Simulation summary

K2NiF4-type Ca₂SiO₄, Au_Ca, site fraction 1/10 by DFT-PBEsol => total magnetization of the cell 0.999 Bohr magnetons, largest on-site spin moment 0.381 Bohr magnetons
CsMg₂Zn₂As₃ (No. 47), Asᵢ×, 32 atoms per supercell by DFT (LDA) (remark: doubtful) => total magnetization of the cell 0.333 Bohr magnetons, largest on-site spin moment 0.094 Bohr magnetons
Al2B4N5As (R3), Zn substituting for Al (site 2 of 2), 1 in 8 by r2SCAN+D3(BJ) => total magnetization of the cell 1 Bohr magnetons, largest on-site spin moment 0.137 Bohr magnetons
BiMn7O12 (Cm), neutral O vacancy (site 4 of 8), 40-atom cell by DFT-HSE06 => total magnetization of the cell 57.97 Bohr magnetons, largest on-site spin moment 4.154 Bohr magnetons
C-type La₂O₃, Sr_La (site 1 of 2), site fraction 1/16 by DD-PBE0 (remark: doubtful) => total magnetization of the cell 0.000 Bohr magnetons, largest on-site spin moment 0.000 Bohr magnetons
Ba₃Ti₂PbO₉ (No. 38), V_Ba× (site 2 of 2), 30 atoms per supercell by WC => total magnetization of the cell 2 Bohr magnetons, largest on-site spin moment 0.369 Bohr magnetons
ordered Cd₀.₁₂₅Zn₀.₈₇₅O (No. 25), N_O (site 1 of 5), site fraction 1/16 by DFT-PBEsol (remark: doubtful) => total magnetization of the cell 0.233 Bohr magnetons, largest on-site spin moment 0.090 Bohr magnetons
Au₄FBr₃ (No. 35), Pt_Au (next to 2 Br), site fraction 1/16 by TPSSh (remark: doubtful) => total magnetization of the cell 1 Bohr magnetons
NaC4N3 (P-1), B substituting for C (site 2 of 4), 12.5% B by WC (remark: doubtful) => total magnetization of the cell 0.155 Bohr magnetons, largest on-site spin moment 0.076 Bohr magnetons
beta-Ga₂Se₃, Hg_Ga (site 2 of 2), site fraction 1/20 by PBEsol+D3 (remark: doubtful: the moment doesn't fit the electron count, so bands are partly filled on this k-mesh) => total magnetization of the cell 0.750 Bohr magnetons, largest on-site spin moment 0.275 Bohr magnetons
Mg2Zn4S5Se (Cm), neutral Mg vacancy (site 1 of 2), 36-atom cell by DFT-r2SCAN (remark: doubtful: the moment doesn't fit the electron count, so bands are partly filled on this k-mesh) => total magnetization of the cell 1.161 Bohr magnetons, largest on-site spin moment 0.201 Bohr magnetons
VOF2 (P1), Ga substituting for V (site 4 of 4), 1 in 12 by LDA+U => total magnetization of the cell 10 Bohr magnetons, largest on-site spin moment 1.632 Bohr magnetons
BaEuFe₂O₅ (No. 123), V_Fe×, 36 atoms per supercell by DFT-HSE06 (remark: not the ground state) => total magnetization of the cell 54 Bohr magnetons, largest on-site spin moment 5.988 Bohr magnetons
Sc2S3 (Fddd), Cu substituting for Sc (site 2 of 2), 1 in 16 by DFT-PBEsol (remark: doubtful: the moment doesn't fit the electron count, so bands are partly filled on this k-mesh) => total magnetization of the cell 1.45 Bohr magnetons, largest on-site spin moment 0.388 Bohr magnetons
BaW₂O₆ (No. 12), vanadium dopant on a W site, site fraction 1/8 by DFT-r2SCAN => total magnetization of the cell 1.005 Bohr magnetons, largest on-site spin moment 0.907 Bohr magnetons
HCuTlSO₅ (No. 11), V_O× (site 1 of 4), 36 atoms per supercell by DFT-r2SCAN => total magnetization of the cell 2.001 Bohr magnetons, largest on-site spin moment 0.707 Bohr magnetons
beta′-MoO3 (P21/c), Cd substituting for Mo (4-fold site), 1 in 8 by SCAN+rVV10 => total magnetization of the cell 3.997 Bohr magnetons, largest on-site spin moment 0.988 Bohr magnetons
OsTlCl6 (R-3m), neutral Tl vacancy, 32-atom cell by DFT (LDA) (remark: doubtful) => total magnetization of the cell 0.003 Bohr magnetons, largest on-site spin moment 1.490 Bohr magnetons
La₂ZnVO₆ (No. 148), Vac_La×, 30 atoms per supercell by r2SCAN+rVV10 => total magnetization of the cell 0.000 Bohr magnetons, largest on-site spin moment 0.000 Bohr magnetons
Ca₂SnO₄ (No. 55), vanadium dopant on a Ca site, site fraction 1/8 by DFT-r2SCAN => total magnetization of the cell 3 Bohr magnetons, largest on-site spin moment 2.370 Bohr magnetons
Y₂Sc₄InN₇ (No. 166), V_Y×, 42 atoms per supercell by DFT-r2SCAN (remark: doubtful: the moment doesn't fit the electron count, so bands are partly filled on this k-mesh) => total magnetization of the cell 1.875 Bohr magnetons, largest on-site spin moment 0.457 Bohr magnetons
Cs₃CdBr₅ (No. 140), V_Cs× (11-fold site), 36 atoms per supercell by DFT (LDA) => total magnetization of the cell 0.998 Bohr magnetons, largest on-site spin moment 0.177 Bohr magnetons
wolframite-type GaTaO₄ (No. 13), Pt_Ga, site fraction 1/4 by DFT (LDA) (remark: doubtful: the moment doesn't fit the electron count, so bands are partly filled on this k-mesh) => total magnetization of the cell 0.627 Bohr magnetons, largest on-site spin moment 0.325 Bohr magnetons
Ti2Cl3I3 (Amm2), Pb substituting for Ti, 1 in 8 by SOGGA (remark: doubtful: the moment doesn't fit the electron count, so bands are partly filled on this k-mesh) => total magnetization of the cell 2.499 Bohr magnetons, largest on-site spin moment 0.687 Bohr magnetons